formula, system, functional, remark, ¹⁷O QCC (C_Q) [MHz]
a-InGaZnO (In:Ga:Zn = 10:1:1), "O atom (bonded to 3 In; to 4 In without the defect; 3.11 Å from the defect) at an O vacancy (charge 0; the missing O was bonded to 3 In and 1 Ga; nearest metals Ga at 1.7 Å, In at 1.9 Å, In at 2.4 Å, In at 2.9 Å and In at 3.5 Å)", LAK on r²SCAN geometries, such values missed their lab check; a learned potential made the glass, 3.06